DFT results

Formula & Space group & Method & C11 [GPa] & C12 [GPa] & C13 [GPa] & C33 [GPa] & C44 [GPa] \\
\hline
Rb3AgO2 & R-3c & SevenNet-0 (machine-learned potential) & 28.47 & 16.44 & 15.21 & 51.70 & 1.30 \\
NiAuAg2In2 & P3m1 & SevenNet-0 (machine-learned potential) & 101.8 & 95.56 & 77.23 & 92.86 & -1.96 \\